Simulation summary

An O atom (bonded to 2 In and 1 Ga; 3.66 Å from the defect) at interstitial H (charge +1; as a hydroxyl; nearest metals Ga at 2.3 Å, Ga at 2.5 Å, In at 2.5 Å, Ga at 2.6 Å and Ga at 3.0 Å) in a-In-Ga-O (cation ratio In:Ga = 1:5) was studied in r2SCAN (remark: such values missed their lab check; a learned potential made the glass), where its C_Q(¹⁷O) equals 5.05 MHz and its electric-field-gradient (EFG) asymmetry η equals 0.54.

an As vacancy with added N near the Al2O3/As-terminated In0.5Ga0.5As(001) interface (1.1 Å into the In0.5Ga0.5As from interface 1, the upper As-terminated (001) face of In0.5Ga0.5As against Al2O3) was studied in HSE06 (remark: one site in one model; not checked against measurements), where its energy of reaction for passivation, with the atomic chemical potential fixed by N2 molecules and EF at the centre of the In0.5Ga0.5As band gap (negative if energy is released) equals -0.09 eV and its ΔE_pass for NH3 → 3/2 H2 passivation (exothermic < 0), EF at midgap of In0.5Ga0.5As equals 1.03 eV.

Within r2SCAN with HSE06 band edges, fluorine in an interstitial position in bixbyite Sc2O3 (remark: a lower state may be missing; the guest may have taken a host atom's site; a further charge may be stable) is found to have a highest stable charge state of 1 e.

Within HSE06, the complex formed by a magnesium-on-silicon substitution and a vanadium-on-silicon substitution in 4H-SiC (in its lowest form at each charge) (remark: not checked against measurements) is found to have a lowest eigenvalue of the elastic dipole tensor in charge state -2, with the Fermi level at the VBM (positive for lattice expansion) of 11.7 eV, a middle eigenvalue of the elastic dipole tensor, charge state -2, EF at the valence band maximum (positive for lattice expansion) of 18.1 eV and a highest principal component of the elastic dipole tensor, P_max (charge state -2, Fermi level at the valence band maximum, positive for expansion of the host) of 21.8 eV.